Simulation summary

Within vdW-DF2, a neutral Si-on-Ge antisite (site 8 of 8) in SiGe in Pm (32-atom cell, Si-rich) (remark: doubtful: it includes the strain energy of another functional's geometry) is found to have a formation energy of 0.0 eV. Neutral V_Al in B2 CoAl (Al-rich case, periodic cell with 32 atoms) was studied in DFT-PBEsol, where its formation energy equals 3.4 eV. Within DFT-PBE, neutral Pb_Rh in RhPb2 in #140 (Rh-rich case, periodic cell with 24 atoms) is found to have a formation energy of 1.7 eV. Within DFT-PBEsol, neutral V_In in ZnCdIn4O8 in #216 (28-atom cell, chemical potentials of the pure elements) (remark: doubtful) is found to have a formation energy of 8.5 eV. A neutral Hf-on-Ta antisite in HfTa2C3 in I4/mmm (30-atom cell, from the pure elements) was studied in PET-OMAD-S (machine-learned potential), where its formation energy equals -0.9 eV. A neutral Al vacancy in GaAlO3 in R32 (40-atom cell, from the pure elements) was studied in SevenNet-0+D3(BJ) (machine-learned potential), where its formation energy equals 11.9 eV. Within PBE+D3(BJ), neutral Ag_i in NaAg2Br2I in #156 (24-atom cell, chemical potentials of the pure elements) (remark: doubtful: it includes the strain energy of another functional's geometry) is found to have a formation energy of 2.1 eV. Neutral V_Mn in MnTiO3-I (40-atom cell, chemical potentials of the pure elements) was studied in DFT-PBE, where its formation energy equals 2.0 eV. Neutral V_Al (site 1 of 4) in Mo3Al8 in #12 (Al-rich case, periodic cell with 33 atoms) was studied in DFT-r2SCAN, where its formation energy equals 2.6 eV. A neutral Zr vacancy in Hf3Zr2N5 in R-3m (30-atom cell, from the pure elements) was studied in DFT-r2SCAN, where its formation energy equals 2.1 eV. A neutral Te-on-Bi antisite in a sheet of SnBiSbTe4 (28-atom cell, from the pure elements) was studied in DFT-PBE, where its formation energy equals 1.3 eV. Neutral V_Ba in Ba2TaZrO6 in #123 (30-atom cell, chemical potentials of the pure elements) was studied in DFT (LDA) (remark: doubtful: it includes the strain energy of another functional's geometry), where its formation energy equals 3.3 eV. Within DFT-PBEsol, neutral O_i in Ge3SSeTe in #8 (24-atom cell, chemical potentials of the pure elements) is found to have a formation energy of -0.5 eV. Within DFT (LDA), neutral Cu_i in WMoS4 in #187 (24-atom cell, chemical potentials of the pure elements) (remark: doubtful: it includes the strain energy of another functional's geometry) is found to have a formation energy of 1.4 eV. Neutral Sb_Ge (site 2 of 2) in Ge2Sb2Te5 in #8 (36-atom cell, chemical potentials of the pure elements) was studied in DFT-r2SCAN (remark: doubtful: it includes the strain energy of another functional's geometry), where its formation energy equals 0.0 eV. Within MACE-MPA-0+D3(BJ) (machine-learned potential), a neutral As vacancy (3-fold site) in As2S3 in C2/m (30-atom cell, As-rich) is found to have a formation energy of 0.9 eV.